vdW-DF-cx run on Hf3WC4 [Pm-3m] (remark: doubtful: it includes the strain energy of another functional's geometry) finished: heat of formation = -0.8 eV per atom
r²SCAN+rVV10 run on Zr3TiP2Se4 [Pm] (remark: doubtful: it includes the strain energy of another functional's geometry) finished: heat of formation = -1.5 eV per atom
r²SCAN run on LiYPdPb [F-43m] finished: heat of formation = -0.7 eV per atom
rev-vdW-DF2 run on SrSiSn3 [Fmm2] finished: heat of formation = -0.1 eV per atom
PET-MAD-S 1.6 (machine-learned potential) run on LiRhTe2 [R-3m] finished: heat of formation = -0.6 eV per atom
PBEsol+SOC run on ordered Cd0.5Mg0.5S [P4/mmm] finished: heat of formation = -1.0 eV per atom
PET-MAD-S 1.6 (machine-learned potential) run on Y5LaN6 [C2/m] finished: heat of formation = -1.9 eV per atom
GGA-PBEsol run on Al4P3N [Pm-3m] finished: heat of formation = -0.2 eV per atom
PET-OMat-S (machine-learned potential) run on BaP2 [I4_1/amd] (remark: doubtful: it relaxed to a cell whose proportions differ from the given one's by over 8%) finished: heat of formation = -0.7 eV per atom
r²SCAN run on Al3GaS4Te2 [Cm] finished: heat of formation = -1.0 eV per atom
PET-OMat-S (machine-learned potential) run on Mg2YSnN [P4/mmm] finished: heat of formation = -0.8 eV per atom
DFT-LDA run on Fe2Co3Ge [P-3m1] (remark: doubtful: it includes the strain energy of another functional's geometry) finished: heat of formation = -0.1 eV per atom
PET-OMat-S (machine-learned potential) run on Zr2AuCu [Cmmm] finished: heat of formation = -0.3 eV per atom
DFT-LDA run on ordered Rb0.5Cs0.5Br [R-3m] finished: heat of formation = -2.0 eV per atom
rSCAN run on MgAl2Se4 [P-42m] (remark: doubtful: it includes the strain energy of another functional's geometry) finished: heat of formation = -1.2 eV per atom
MACE-MPA-0 (machine-learned potential) run on Ge2N2O [Cmc21] finished: heat of formation = -0.6 eV per atom